{"formula": "reaction RhCp(CO)2* → Rh(cyclo[CCHCHCHCH])(CO)2* + H* on Rh(111) precovered with 5.7 NH per nm²", "case": "slab cell with a surface area of 1.57 nm²", "xc": "harmonic transition-state theory on RPBE//rev-vdW-DF2", "remark": "may be too fast, as any rise to the separated fragments isn't counted", "log10 of the forward rate constant in s⁻¹ (200 °C)": -3.2, "log10 of the forward rate constant in s⁻¹ (300 °C)": -0.4, "log10 of the forward rate constant in s⁻¹ (400 °C)": 1.5, "log10 of the reaction probability per collision from the gas (300 °C, if the layer doesn't block it)": -15.0}
{"formula": "CH₂OH(a) → CH₂(a) + OH(a) at the Al-terminated Al₃Ti(110) surface", "xc": "harmonic transition-state theory on optB88-vdW//rev-vdW-DF2", "remark": "the same calculation in rev-vdW-DF2 missed its lab check on barriers", "log10 of the forward rate constant in s⁻¹ (200 °C)": 7.3, "log10 of the forward rate constant in s⁻¹ (300 °C)": 8.3, "log10 of the forward rate constant in s⁻¹ (400 °C)": 8.9, "log10 of the backward rate constant in s⁻¹ (300 °C, per site at unit coverages)": -5.7}
{"formula": "surface reaction AlCl(ads) + H(ads) → Al(ads) + HCl(ads) on Al/Sc-terminated Al₃Sc(111)", "xc": "harmonic transition-state theory on optB88-vdW//rev-vdW-DF2", "remark": "the same calculation in rev-vdW-DF2 missed its lab check on barriers; only an estimate, as no saddle converged", "log10 of the forward rate constant in s⁻¹ (200 °C, per site at unit coverages)": -4.9, "log10 of the forward rate constant in s⁻¹ (300 °C, per site at unit coverages)": -1.6, "log10 of the forward rate constant in s⁻¹ (400 °C, per site at unit coverages)": 0.7, "log10 of the backward rate constant in s⁻¹ (300 °C, per site at unit coverages)": 12.7}
{"formula": "the reaction CH4* → CH3* + H* on Al/Ni-terminated NiAl(110) precovered with 8.5 CH3 per nm²", "case": "0.94 nm² cell", "xc": "harmonic transition-state theory on rev-vdW-DF2", "remark": "this method missed its lab check on clean surfaces' barriers; the barrier may be too high, as the path starts above the reactants' lowest state", "log10 of the forward rate constant in s⁻¹ (200 °C)": -13.6, "log10 of the forward rate constant in s⁻¹ (300 °C)": -9.6, "log10 of the forward rate constant in s⁻¹ (400 °C)": -6.7, "log10 of the backward rate constant in s⁻¹ (300 °C, per site at unit coverages)": 6.6, "log10 of the reaction probability per collision from the gas (300 °C, if the layer doesn't block it)": -21.3}
{"formula": "reaction Al(hfac)Cl* → Al(hfac)* + Cl* on Al-terminated θ-CuAl2(001)", "case": "hfac: hexafluoroacetylacetonate", "xc": "harmonic transition-state theory on rev-vdW-DF2", "remark": "this method missed its lab check on barriers", "log10 of the forward rate constant in s⁻¹ (200 °C)": 4.5, "log10 of the forward rate constant in s⁻¹ (300 °C)": 6.0, "log10 of the forward rate constant in s⁻¹ (400 °C)": 7.0, "log10 of the backward rate constant in s⁻¹ (300 °C, per site at unit coverages)": 11.5}
{"formula": "the reaction CH2CH* → C2H2* + H* on Si-terminated TaSi2(10-12)", "xc": "harmonic transition-state theory on optB88-vdW//rev-vdW-DF2", "remark": "the same calculation in rev-vdW-DF2 missed its lab check on barriers", "log10 of the forward rate constant in s⁻¹ (200 °C)": 7.2, "log10 of the forward rate constant in s⁻¹ (300 °C)": 8.2, "log10 of the forward rate constant in s⁻¹ (400 °C)": 8.9, "log10 of the backward rate constant in s⁻¹ (300 °C, per site at unit coverages)": 6.9}
{"formula": "elementary step SiH(CH₃)₃* + * → Si(CH₃)₃* + H* on Ir(111)", "xc": "harmonic transition-state theory on rev-vdW-DF2", "remark": "this method missed its lab check on barriers; the path may rise further; it probably has a faster way to split; only an estimate, as no saddle converged", "log10 of the forward rate constant in s⁻¹ (200 °C)": 10.6, "log10 of the forward rate constant in s⁻¹ (300 °C)": 10.9, "log10 of the forward rate constant in s⁻¹ (400 °C)": 11.1, "log10 of the backward rate constant in s⁻¹ (300 °C, per site at unit coverages)": -0.6, "log10 of the reaction probability per collision from the gas (300 °C)": -0.6}
{"formula": "the reaction cyclo[CH(SiI3)CHCHCHCH]* → cyclo[CH(SiI2)CHCHCHCH]* + I* on Si-terminated C54-TiSi2(111)", "xc": "harmonic transition-state theory on rev-vdW-DF2", "remark": "this method missed its lab check on barriers; the barrier may be too low, as DFT didn't follow the whole path", "log10 of the forward rate constant in s⁻¹ (200 °C)": 7.4, "log10 of the forward rate constant in s⁻¹ (300 °C)": 8.6, "log10 of the forward rate constant in s⁻¹ (400 °C)": 9.5, "log10 of the backward rate constant in s⁻¹ (300 °C, per site at unit coverages)": -2.2, "log10 of the reaction probability per collision from the gas (300 °C)": -3.0}